Formula, System, Functional, Remark, Isotropic hyperfine parameter a for ²⁷Al [MHz], ²⁷Al anisotropic hyperfine constant b (A∥ = a + 2b) [MHz]
wurtzite AlN, "Ca incorporated on the Al sublattice adjacent to Ge incorporated on the Al sublattice, charge +1, spin 1/2, about C1 symmetry, nucleus: Al with 4 N at 1.86 to 1.90 Å, 1.9 Å from the atom with the most spin, the higher in isotropic coupling's size of 2 such", HSE06, the isotropic part lacks core polarization, -27.6, 0.84
alpha-Al2O3, "interstitial Pt atom, charge -1, spin 1/2, about C1 symmetry, nucleus: Al with 4 O at 1.77 to 2.00 Å, 2.29 Å from the atom with the most spin", PBEsol on HSE06 geometries, this charge is never the stable one; the isotropic part lacks core polarization, 106, 4.55